HfScZn4 in P63mc by DFT-PBEsol -> elastic tensor component C33 200.5 GPa, elastic tensor component C44 64.03 GPa, Poisson's ratio from the Hill-averaged bulk and shear moduli 0.252, polycrystalline longitudinal elastic wave velocity v_l 4.800 km/s, aggregate shear-wave velocity V_S 2.764 km/s, Debye temperature Θ_D from the average sound velocity 363.2 K
CdInPS in R3m by DFT (r2SCAN) -> elastic tensor component C33 113.7 GPa, elastic tensor component C44 21.95 GPa, Poisson's ratio from the Hill-averaged bulk and shear moduli 0.324, polycrystalline longitudinal elastic wave velocity v_l 4.597 km/s, aggregate shear-wave velocity V_S 2.349 km/s, Debye temperature Θ_D from the average sound velocity 265.7 K
Y5Sn3N8 in R-3m by DFT-PBEsol -> elastic tensor component C33 258.6 GPa, elastic tensor component C44 66.45 GPa, Poisson's ratio from the Hill-averaged bulk and shear moduli 0.280, polycrystalline longitudinal elastic wave velocity v_l 5.993 km/s, aggregate shear-wave velocity V_S 3.312 km/s, Debye temperature Θ_D from the average sound velocity 452.6 K
BaSrPBr in R3m by DFT-PBEsol -> elastic tensor component C33 43.94 GPa, elastic tensor component C44 18.82 GPa, Poisson's ratio from the Hill-averaged bulk and shear moduli 0.259, polycrystalline longitudinal elastic wave velocity v_l 3.641 km/s, aggregate shear-wave velocity V_S 2.076 km/s, Debye temperature Θ_D from the average sound velocity 213.2 K
ScIrPdB2 in I-4m2, on the lattice of ScIrCoB2 by DFT-PBEsol -> elastic tensor component C33 513.7 GPa, elastic tensor component C44 157.2 GPa, Poisson's ratio from the Hill-averaged bulk and shear moduli 0.287, polycrystalline longitudinal elastic wave velocity v_l 7.144 km/s, aggregate shear-wave velocity V_S 3.907 km/s, Debye temperature Θ_D from the average sound velocity 582.4 K
SrMoO4 in I41/amd by DFT (r2SCAN) -> elastic tensor component C33 152.1 GPa, elastic tensor component C44 22.72 GPa, Poisson's ratio from the Hill-averaged bulk and shear moduli 0.346, polycrystalline longitudinal elastic wave velocity v_l 4.925 km/s, aggregate shear-wave velocity V_S 2.388 km/s, Debye temperature Θ_D from the average sound velocity 311.8 K [expt.: SrMoO4 (I41/a): Poisson's ratio 0.3, longitudinal speed of sound 5.079 km/s (Hill average from single-crystal elastic constants, ultrasonic pulse), transverse speed of sound 2.712 km/s (Hill average from single-crystal elastic constants, ultrasonic pulse); SrMoO4 (scheelite, I41/a): Debye temperature 252 K (from elastic constants)]
KHCl2 in R-3m by AM05 -> elastic tensor component C33 20.96 GPa, elastic tensor component C44 1.60 GPa, Poisson's ratio from the Hill-averaged bulk and shear moduli 0.390, polycrystalline longitudinal elastic wave velocity v_l 3.031 km/s, aggregate shear-wave velocity V_S 1.288 km/s, Debye temperature Θ_D from the average sound velocity 136.7 K
Sc2Pd3ZnSi4 in P-4m2 by DFT-PBEsol -> elastic tensor component C33 232.4 GPa, elastic tensor component C44 55.87 GPa, Poisson's ratio from the Hill-averaged bulk and shear moduli 0.334, polycrystalline longitudinal elastic wave velocity v_l 5.806 km/s, aggregate shear-wave velocity V_S 2.901 km/s, Debye temperature Θ_D from the average sound velocity 387.0 K
RbIF in I4/mmm, on the lattice of CsIF by DFT (r2SCAN) -> elastic tensor component C33 42.07 GPa, elastic tensor component C44 2.15 GPa, Poisson's ratio from the Hill-averaged bulk and shear moduli 0.315, polycrystalline longitudinal elastic wave velocity v_l 2.045 km/s, aggregate shear-wave velocity V_S 1.063 km/s, Debye temperature Θ_D from the average sound velocity 108.8 K
BaAlTe2F in P4/mmm by DFT-PBEsol -> elastic tensor component C33 96.53 GPa, elastic tensor component C44 33.93 GPa, Poisson's ratio from the Hill-averaged bulk and shear moduli 0.242, polycrystalline longitudinal elastic wave velocity v_l 4.112 km/s, aggregate shear-wave velocity V_S 2.397 km/s, Debye temperature Θ_D from the average sound velocity 269.3 K
SbI3 in P-31m by rVV10 -> elastic tensor component C33 22.62 GPa, elastic tensor component C44 5.42 GPa, Poisson's ratio from the Hill-averaged bulk and shear moduli 0.290
W5AlN6 in P3m1 by DFT (r2SCAN) -> elastic tensor component C33 650.3 GPa, elastic tensor component C44 65.92 GPa, Poisson's ratio from the Hill-averaged bulk and shear moduli 0.378, polycrystalline longitudinal elastic wave velocity v_l 5.691 km/s, aggregate shear-wave velocity V_S 2.519 km/s, Debye temperature Θ_D from the average sound velocity 375.0 K